First-principles data

| formula | space group | functional | result |
|---|---|---|---|
| tetragonal CsRbTe | P4/nmm | PBEsol | lowest Γ-point phonon frequency excluding acoustic modes (imaginary reported as negative) 40.53 1/cm; average high-frequency dielectric constant 3.598; mean long-wavelength refractive index 1.897; extraordinary minus ordinary refractive index 0.003 |
| orthorhombic IrCuAl2 | Cmme | MS1 | near-Fermi-level density of states (DOS, window half-width ≈ 0.2 eV) 0.080 states/eV per atom |